First-principles data

r2SCAN predicts that Y4Ru2In5 (P2/m, monoclinic) has a 4d orbital population per Y atom (occupied states) of 2.0, an E_F-referenced center of mass of the occupied Y 4d partial DOS of -2.04 eV, a 4d orbital population per Ru atom (occupied states) of 7.5, an E_F-referenced center of mass of the occupied Ru 4d partial DOS of -1.89 eV, a 5s orbital population per In atom (occupied states) of 1.2 and an E_F-referenced center of mass of the occupied In 5s partial DOS of -5.56 eV.

r2SCAN+rVV10 predicts that GdPaTe4 (Imm2, orthorhombic) has a 5s orbital population per Te atom (occupied states) of 1.7, an E_F-referenced center of mass of the occupied Te 5s partial DOS of -11.52 eV, a 5p orbital population per Te atom (occupied states) of 4.2 and an E_F-referenced center of mass of the occupied Te 5p partial DOS of -3.18 eV.

r2SCAN predicts that NdRu2Ge2 (I4/mmm) has a 5d orbital population per Nd atom (occupied states) of 2.0, an E_F-referenced center of mass of the occupied Nd 5d partial DOS of -2.56 eV, a 4d orbital population per Ru atom (occupied states) of 7.5, an E_F-referenced center of mass of the occupied Ru 4d partial DOS of -2.20 eV, a 4s orbital population per Ge atom (occupied states) of 1.3 and an E_F-referenced center of mass of the occupied Ge 4s partial DOS of -9.22 eV.

r2SCAN gives Hf2Mn4Al3C3 (C2/c, monoclinic) a 5d orbital population per Hf atom (occupied states) of 3.0, an E_F-referenced center of mass of the occupied Hf 5d partial DOS of -3.17 eV, a 3d orbital population per Mn atom (occupied states) of 5.7, an E_F-referenced center of mass of the occupied Mn 3d partial DOS of -2.61 eV, a 3p orbital population per Al atom (occupied states) of 2.5 and an E_F-referenced center of mass of the occupied Al 3p partial DOS of -3.73 eV.